First-principles data

| Formula | Symmetry | System | Theory | Remark | Result |
|---|---|---|---|---|---|
| rhombohedral Y2Zr2Rh3 | R-3m | -1% equibiaxial strain in (0001) | PET-OMat-S (machine-learned potential) | - | strain-induced change in total energy 1.904 meV atom⁻¹; mean in-plane stress σ∥ (positive = tensile) -1.412 GPa |
| monoclinic Al2InGa5As7Sb | Pm | uniaxial strain ∥ [001]: -1% | DFT (PBEsol) | - | strain-induced change in total energy 0.877 meV atom⁻¹; σ_uniaxial (tensile > 0) -1.114 GPa |
| hexagonal ordered Mg0.875Zn0.125 | P-6m2 | +1% [1-100] uniaxial strain, lateral dimensions fixed | DFT (PBEsol) | - | strain-induced change in total energy 0.469 meV atom⁻¹; σ_uniaxial (tensile > 0) 0.764 GPa |
| orthorhombic LaTaO4 | - | under +1.5% shear between [001] and [100] | DFT (PBEsol) | - | strain-induced change in total energy 0.938 meV atom⁻¹; σ_shear 1.490 GPa |
| scheelite SrWO4 | - | uniaxial strain ∥ [110]: +1.5% | r2SCAN meta-GGA | - | strain-induced change in total energy 0.998 meV atom⁻¹; σ_uniaxial (tensile > 0) 1.481 GPa |
| defect chalcopyrite MnGa2Se4 | - | uniaxial strain ∥ [001]: +0.5% | MACE-MPA-0 (machine-learned potential) | - | strain-induced change in total energy 0.066 meV atom⁻¹; σ_uniaxial (tensile > 0) 0.165 GPa |
| orthorhombic Sc2Se3 | Fddd | +1% equibiaxial strain in (001) | r2SCAN meta-GGA | - | strain-induced change in total energy 1.513 meV atom⁻¹; mean in-plane stress σ∥ (positive = tensile) 1.068 GPa |
| orthorhombic La3RuGa | Fmmm | under +3% shear between [001] and [100] | PET-MAD-S 1.6 (machine-learned potential) | - | strain-induced change in total energy 0.891 meV atom⁻¹; σ_shear 0.369 GPa |
| trigonal AgLi2IrH6 | P-3m1 | under biaxial strain of +1% in the (0001) plane, other dimensions fixed | DFT (PBEsol) | - | strain-induced change in total energy 0.387 meV atom⁻¹; mean in-plane stress σ∥ (positive = tensile) 0.737 GPa |
| Pd4Cu3Sn2 | C2/m | +2% biaxial strain in the (100) plane, other dimensions held | SevenNet-l3i5 (machine-learned potential) | - | strain-induced change in total energy 10.07 meV atom⁻¹; mean in-plane stress σ∥ (positive = tensile) 4.964 GPa |
| 3R-LaCuO2 | - | -1.6% equibiaxial strain in (10-10) | PBEsol+D3(BJ)-ATM | - | strain-induced change in total energy 5.728 meV atom⁻¹; mean in-plane stress σ∥ (positive = tensile) -3.333 GPa |
| OI-HfO2 | - | +2% [100] uniaxial strain, lateral dimensions fixed | r2SCAN meta-GGA | doubtful | strain-induced change in total energy 5.340 meV atom⁻¹ |
| tetragonal MnCu4Hg5 | P4/mmm | -1.2% equibiaxial strain in (001) | r2SCAN meta-GGA | doubtful | strain-induced change in total energy 2.185 meV atom⁻¹ |
| tetragonal LaVO4 | I41/amd | +2.25% equibiaxial strain in (001) | r2SCAN meta-GGA | - | strain-induced change in total energy 8.008 meV atom⁻¹; mean in-plane stress σ∥ (positive = tensile) 3.799 GPa |
| SbSe2 | C2/m | +2% biaxial strain in the (001) plane | PET-OMat-S+D3(BJ) (machine-learned potential) | - | strain-induced change in total energy 3.482 meV atom⁻¹; mean in-plane stress σ∥ (positive = tensile) 0.980 GPa |
| cubic CaH2 | Fm-3m | -1% equibiaxial strain in (001) | r2SCAN meta-GGA | - | strain-induced change in total energy 1.132 meV atom⁻¹; mean in-plane stress σ∥ (positive = tensile) -1.138 GPa |
| VWCN | P3m1 | -0.8% uniaxial strain along [1-100] | MACE-MPA-0 (machine-learned potential) | - | strain-induced change in total energy 0.570 meV atom⁻¹; σ_uniaxial (tensile > 0) -2.378 GPa |
| tetragonal perovskite SrRuO3 | I4/mcm | +1.2% equibiaxial strain in (100) | PET-OMat-S (machine-learned potential) | - | strain-induced change in total energy 2.748 meV atom⁻¹; mean in-plane stress σ∥ (positive = tensile) 2.930 GPa |
| monoclinic Lu3ScGe4 | Cm | +2% equibiaxial strain in (010) | MACE-MPA-0 (machine-learned potential) | - | strain-induced change in total energy 7.956 meV atom⁻¹; mean in-plane stress σ∥ (positive = tensile) 2.904 GPa |
| cubic Mg7Sn | Fm-3m | +3% equibiaxial strain in (001) | PET-MAD-S 1.6 (machine-learned potential) | - | strain-induced change in total energy 5.842 meV atom⁻¹; mean in-plane stress σ∥ (positive = tensile) 1.200 GPa |
| orthorhombic WIr | Cmmm | under +4.5% shear between [001] and [100] | MACE-MPA-0 (machine-learned potential) | - | strain-induced change in total energy 15.79 meV atom⁻¹; σ_shear 7.235 GPa |
| monoclinic Cd2Hg3S2Se3 | Cm | -2.4% equibiaxial strain in (100) | Stillinger-Weber (force field) | - | strain-induced change in total energy 9.876 meV atom⁻¹; mean in-plane stress σ∥ (positive = tensile) -2.501 GPa |
| tetragonal Co2PtNi | P4/mmm | -1.6% equibiaxial strain in (001) | PET-OMat-S (machine-learned potential) | - | strain-induced change in total energy 6.173 meV atom⁻¹; mean in-plane stress σ∥ (positive = tensile) -5.282 GPa |
| VPt3 | Pm-3m | +1% biaxial strain in the (001) plane | CHGNet 0.3.0 (machine-learned potential) | - | strain-induced change in total energy 1.024 meV atom⁻¹; mean in-plane stress σ∥ (positive = tensile) 1.084 GPa |
| orthorhombic AgC2N3 | Pnma | +1.5% equibiaxial strain in (001) | r2SCAN meta-GGA | - | strain-induced change in total energy 0.138 meV atom⁻¹; mean in-plane stress σ∥ (positive = tensile) 0.345 GPa |
| orthorhombic PtPdSi | Amm2 | uniaxial strain ∥ [100]: +1.5% | PET-OMat-S (machine-learned potential) | - | strain-induced change in total energy 0.963 meV atom⁻¹; σ_uniaxial (tensile > 0) 1.454 GPa |
| BaSbH | P1 | -1.5% biaxial strain in the (010) plane | SevenNet-0 (machine-learned potential) | - | strain-induced change in total energy 1.596 meV atom⁻¹; mean in-plane stress σ∥ (positive = tensile) -0.561 GPa |
| monoclinic Sn4Ge2Se3Te3 | P2/m | +0.5% equibiaxial strain in (001) | r2SCAN meta-GGA | - | strain-induced change in total energy 0.269 meV atom⁻¹; mean in-plane stress σ∥ (positive = tensile) 0.387 GPa |
| BaSrO2 | P-6m2 | +1% uniaxial strain along [11-20] | AM05 | - | strain-induced change in total energy 0.559 meV atom⁻¹; σ_uniaxial (tensile > 0) 0.948 GPa |
| trigonal In3Ga5Se5S3 | P3m1 | -0.75% equibiaxial strain in (0001) | PET-OMat-S+D3(BJ) (machine-learned potential) | - | strain-induced change in total energy 0.890 meV atom⁻¹; mean in-plane stress σ∥ (positive = tensile) -0.762 GPa |
| trigonal Ti3Pt2NiSi3 | P3m1 | uniaxial strain ∥ [11-20]: +2% | r2SCAN meta-GGA | - | strain-induced change in total energy 4.151 meV atom⁻¹; σ_uniaxial (tensile > 0) 4.331 GPa |
| orthorhombic In6PAs5 | C222 | +2% equibiaxial strain in (100) | GFN1-xTB (tight binding) | - | strain-induced change in total energy 3.221 meV atom⁻¹; mean in-plane stress σ∥ (positive = tensile) 0.924 GPa |